First-principles data

## Cu2MgSnTe4 [I-42m], (101) surface, ending in half a plane of Mg over Te
r²SCAN+rVV10 results
average surface energy: 0.52 J m-2
occupied surface-state energy referenced to the valence band top: 0.22 eV
average isotropic surface stress (positive = tensile): -0.1 N/m

## LiMgPdSn-type CrFeCoGa(111) surface, top layer Fe, then Cr
r2SCAN results
workfunction: 4.23 eV